HSE06 + one-dimensional multiphonon theory predicts that the V$_{\mathrm{O}}$–Zn$_{\mathrm{Ga}}$ center in ZnGaInO$_{4}$ (P2/m) (ordered cation arrangement, O site bonded to 2 Ga and 2 Zn at 1.99 Å on average, net magnetization 1 μB (q = 0), 0 μB (q = -1)) (remark: one charge is never the lowest (negative U); such values missed their lab check badly, and real capture can be far faster) has a direct multiphonon electron capture cross-section at 300 K, charge state 0 of 2e-16 cm², a direct multiphonon electron capture cross-section at 150 K, charge state 0 of 1.5e-18 cm², a direct multiphonon electron capture cross-section at 450 K, charge state 0 of 1.3e-15 cm², a direct multiphonon rate coefficient for electron capture at T = 300 K into the defect with initial charge q = 0 of 4.8e-09 cm³/s and an E$_{a}$ of the electron capture cross section around 300 K, defect initially in charge state 0 of 0.14 eV.

r²SCAN+rVV10 gives a surface Hf atom (bonded to 7 O; 1.9 Å below the adsorbate-free surface's top heavy atom) beside reacted F2 (split into 2 × F (on Hf)) on surface-hydroxylated m-HfO$_{2}$($\bar{1}$11) (2.3 OH_t and 2.3 OH_br per nm²) (adsorbate coverage of 0.76 per nm²) (remark: other products may be lower) a Hf-O bond length (min) of 1.98 Å and a longest Hf-O bond distance of 2.29 Å.

RPBE on rescaled r²SCAN geometries gives a free-standing 1.05 nm thick (110) film of AlRh (Pm$\bar{3}$m) (thickness: 5 atomic layers, top-side adsorbate: ordered H at 8 atoms/nm², temperature: 300 K, transport direction: [1$\bar{1}$0]) (remark: not checked against measurements) a ballistic Landauer conductance per unit width at μ − E$_{F}$ = -0.2 eV of 6.01 G₀/nm, a ballistic Landauer conductance per unit width at μ − E$_{F}$ = -0.1 eV of 5.84 G₀/nm, a ballistic Landauer conductance per unit width at μ − E$_{F}$ = +0.1 eV of 4.97 G₀/nm and a ballistic Landauer conductance per unit width at μ − E$_{F}$ = +0.2 eV of 5.30 G₀/nm.

DFT-r2SCAN predicts that an O atom (bonded to 1 In and 2 Ga; 2.78 Å from the defect) at interstitial H (charge -1; as a hydroxyl; nearest metals Ga at 2.3 Å, In at 2.5 Å, In at 2.8 Å, In at 3.1 Å and In at 3.4 Å) in amorphous indium-gallium oxide (1:1 In:Ga) (remark: not checked against measurements; a learned potential made the glass; metals trap two of the electrons, and in HSE06 such forms are almost never as stable as charge +1; includes a lasting rearrangement of the glass; without the cell's charged background, about 0.2 eV higher per unit of positive charge; with the core hole its sign may differ) has an O 1s binding energy shift without final-state effects, relative to the O average in the defect-free film of 0.35 eV and an initial-state O 1s core-level binding energy shift relative to the same atom in the defect-free structure of 0.46 eV.